Within SCAN+rVV10, Y8Al(101) surface (space group I4/mmm) (8.7 Å thick film) (remark: doubtful: it includes the strain energy of another functional's geometry) is found to have a specific surface energy of 1.20 J/m^2.
Within HSEsol, Pd2AuCuSn4(11-20) surface (space group P-3m1) (10.3 Å thick film) (remark: doubtful: it includes the strain energy of another functional's geometry) is found to have a specific surface energy of 1.06 J/m^2.
Within DFT (r2SCAN), BaBiS2F(100) surface (space group P4/nmm) (8.4 Å thick film) is found to have a specific surface energy of 0.36 J/m^2.
Within DFT (PBEsol), Na2US3(010) surface (space group C2/m) (5.9 Å thick film) is found to have a specific surface energy of 1.13 J/m^2.
The (11-20) surface of Ta3NbC2N2 (space group P-6m2) (7.4 Å film) was studied in PET-OMat-S (machine-learned potential), where its specific surface energy equals 2.53 J/m^2.
Within r²SCAN+rVV10, LaTa2Fe3(110) surface (space group P4/mmm) (8.6 Å thick film) (remark: doubtful: the reference from which the result counts may be unsound) is found to have a specific surface energy of 1.68 J/m^2.
The (100) surface of V10Mo (space group C2/m) (10.6 Å film) was studied in r²SCAN+D3(BJ)-ATM, where its specific surface energy equals 3.22 J/m^2.
Within DFT (r2SCAN), L10 FeNi(110) surface (space group P4/mmm) (7.0 Å thick film) (remark: doubtful: it includes the strain energy of another functional's geometry) is found to have a specific surface energy of 2.56 J/m^2.
Within DFT (PBEsol), Ag4Zn(110) surface (space group C2/m) (10.2 Å thick film) is found to have a specific surface energy of 1.26 J/m^2.
Within DFT (PBEsol), TiPtSi2(100) surface (space group Pmn2_1) (4.0 Å thick film) (remark: doubtful: the reference from which the result counts may be unsound) is found to have a specific surface energy of 1.37 J/m^2.
MoNi2Si3(11-20) surface (space group R3m) (3.7 Å thick film) was studied in hybrid DFT (HSE06) (remark: doubtful: it includes the strain energy of another functional's geometry), where its specific surface energy equals 1.81 J/m^2.
ilmenite NiTiO3(11-20) surface (space group R-3) (10.0 Å thick film) was studied in HISS (remark: not the ground state; doubtful: it includes the strain energy of another functional's geometry), where its specific surface energy equals 1.55 J/m^2.